tetragonal Ba₄Ag₂O in No. 139 / r2SCAN / VLT (10 nm film): 63 % / energy width ΔE of the hyperbolic window: 0.00 eV / mean imaginary dielectric constant ε₂ due to interband transitions at wavelengths of 800 to 2500 nm: 20
orthorhombic WPt₂Ge₃ in No. 26 / r2SCAN / n(Ge 4p) per atom summed over filled states: 2.7 / centroid of the occupied Ge 4p PDOS (EF = 0): -4.54 eV
beta-BaCu₄S₃ / r2SCAN shifted to the HSE06 gap / static refractive index n(0): 2.87 / electronic part of the relative permittivity (εel): 8.23 / real refractive index (589 nm): 3.14 / long-wavelength birefringence: 0.244 / birefringence at 589 nm: 0.262 / E_onset (direct absorption, α = 1/μm): 1.47 eV
211 MAX phase Nb₂AlC / r2SCAN / volume-specific absorption cross-section σ_abs/V of a small sphere in H₂O (400–700 nm): 11 μm²/μm³ / volume-specific absorption cross-section σ_abs/V of a small sphere in H₂O (700–1350 nm): 5.8 μm²/μm³
monoclinic ThTl₂Po₃ in No. 12 / r2SCAN+rVV10 / calculated Eg^dir: 1.73 eV / calculated Eg^SOC: 0.95 eV
C9H12N2O4 in P21 / HSE06 / calculated Eg^dir: 3.88 eV / calculated Eg^SOC: 3.80 eV
tetragonal La₂RhPdP₂O₂ in No. 115 / r2SCAN / principal component of the electric field gradient at the phosphorus site: 1.15 ×10²¹ V/m² / EFG asymmetry parameter η at the P site: 0.91
triclinic Rb₂NaNbS₄ in No. 2 / r2SCAN+rVV10 / heat of formation: -1.42 eV atom⁻¹
monoclinic CaGeO₂(OH)₂ in No. 9 / r2SCAN / n(H 1s) per atom summed over filled states: 0.3 / occupied H 1s band center relative to the valence band maximum: -5.91 eV
Ba3InZr2O9 in P-3m1 / r2SCAN / Ba 5d projected DOS at the Fermi level (states/eV per Ba atom): 0.033 / In 5s projected DOS at the Fermi level (states/eV per In atom): 0.001 / In 5p projected DOS at the Fermi level (states/eV per In atom): 0.009 / Zr 4d projected DOS at the Fermi level (states/eV per Zr atom): 0.011 / O 2p projected DOS at the Fermi level (states/eV per O atom): 0.77
monoclinic K₃WF₇ in No. 8 / HSE06 / largest sphere-integrated W moment magnitude: 0.99 μB
cubic Zr₂Fe₂₁B₆ in No. 225 / r2SCAN / heat of formation: -0.18 eV atom⁻¹